Simulation summary

- free-standing single layer of 1T-PtS2 with one adsorbed nitrogen atom: HSE06 (remark: the same atoms are lower as another defect; such sites, shapes and spins missed their lab check) N–S bond length to the nearest neighbor (q = +1) 1.54 Å, out-of-plane height of N above the monolayer's outer atomic plane in the +1 charge state 0.15 Å, atomic charge of N by Bader partitioning, total charge +1 -1.14 e, overall spin moment when the charge is 0 1 μB, N–S bond length to the nearest neighbor (q = 0) 1.57 Å, out-of-plane height of N above the monolayer's outer atomic plane in the 0 charge state 0.45 Å